DFT results

| Formula | Method | Remark | Real part of the refractive index at 633 nm |
|---|---|---|---|
| amorphous Si64C20H8N8 at 2.580 g/cm³ | r²SCAN with HSE06's shift | a learned potential made the glass; this method failed a lab check: refractive index | 3.373 |
| amorphous SiN0.562 (2.362 g/cc) | r²SCAN with HSE06's shift | a learned potential made the glass; this method failed a lab check: refractive index | 3.153 |
| amorphous Si61H34O5 at 1.906 g/cm³ | r²SCAN with HSE06's shift | a learned potential made the glass; this method failed a lab check: refractive index | 3.104 |
| amorphous Zn-Ga-Si-O (cation ratio Zn:Ga:Si = 58:24:18) | r²SCAN with HSE06's shift | a learned potential made the glass | 1.835 |
| amorphous Zn65Sn15In13Ga7 oxide | r²SCAN with HSE06's shift | a learned potential made the glass | 2.078 |
| amorphous Si-La-Al-B-O (cation ratio Si:La:Al:B = 28:27:23:22) | r²SCAN with HSE06's shift | a learned potential made the glass | 1.712 |
| amorphous Si-La-Al-O (cation ratio Si:La:Al = 51:36:13) | r²SCAN with HSE06's shift | a learned potential made the glass | 1.738 |
| amorphous IGTO (In:Sn:Ga = 39:39:22) | r²SCAN with HSE06's shift | a learned potential made the glass | 2.060 |
| amorphous IGTO (In:Ga:Sn = 77:16:7) | r²SCAN with HSE06's shift | a learned potential made the glass | 2.101 |
| amorphous B0.532N0.468:H (21 at.% H, 2.910 g/cc) | r²SCAN with HSE06's shift | a learned potential made the glass; this method failed a lab check: refractive index | 2.221 |
| amorphous Si-doped ZnO (23 cation % Si) | r²SCAN with HSE06's shift | a learned potential made the glass | 1.830 |
| amorphous In53Sn34Ga13 oxide | r²SCAN with HSE06's shift | a learned potential made the glass | 2.081 |
| amorphous Al/Sn-doped In2O3 (16 cation % Al and 7 cation % Sn) | r²SCAN with HSE06's shift | a learned potential made the glass | 2.051 |
| amorphous IGZO (Zn:Ga:In = 62:22:16) | r²SCAN with HSE06's shift | a learned potential made the glass | 2.045 |
| amorphous In-Sn-Si-O (cation ratio In:Sn:Si = 60:24:16) | r²SCAN with HSE06's shift | a learned potential made the glass | 1.993 |
| amorphous Zn46In26Zr15Ga13 oxide | r²SCAN with HSE06's shift | a learned potential made the glass | 2.057 |